First-principles data

formula  space group  system  functional  remark  result
In$_{2}$GeSe  I$\bar{4}$2d, no. 122  -  r2SCAN+rVV10  -  mean vibrational frequency 133 cm^-1; θ$_{D}$ (from mean phonon frequency) 256 K; largest frequency gap in the phonon band structure 25 cm^-1; zero-point energy correction 24.8 meV atom⁻¹; specific isochoric heat capacity c$_{v}$ at T = 298 K 0.251 J/g·K
PH$_{4}$Br (phosphonium bromide)  P4/nmm, no. 129  -  r2SCAN+rVV10  -  u$_{rms}$ of P along c at 298 K 0.142 Å; √⟨u_⊥c²⟩ of P at 298 K 0.153 Å; u$_{rms}$ of H along c at 298 K 0.210 Å; √⟨u_⊥c²⟩ of H at 298 K 0.210 Å; u$_{rms}$ of Br along c at 298 K 0.140 Å; √⟨u_⊥c²⟩ of Br at 298 K 0.150 Å
Mn2TiTe6  C2/m  at 300 K  r2SCAN+rVV10  metallic, and in good metals electrons carry most of the heat; the lattice part leaves out scattering by electrons, so may be too high  κ$_{ph}$ 2.9 W/(m K); lattice thermal conductivity κ$_{pure}$ of isotopically pure material 3.0 W/(m K); lattice thermal conductivity at a crystallite size of 100 nm 2.1 W/(m K); lattice heat diffusivity 2.0 mm²/s; volumetric heat capacity at constant volume 1.45 MJ/(m³ K); C$_{v}$-weighted anharmonic phonon linewidth as % of frequency 1.7
SnSiF$_{6}$  Fm$\bar{3}$m, no. 225  electrons in the conduction band  HSE06 with spin–orbit coupling  -  Seebeck coefficient α for a doping density of 1e+18/cm³ at 300 K -583 uV/K; Seebeck coefficient α for a doping density of 1e+19/cm³ at 300 K -385 uV/K; Seebeck coefficient α for a doping density of 1e+20/cm³ at 300 K -197 uV/K; Seebeck coefficient α for a doping density of 1e+21/cm³ at 300 K -60 uV/K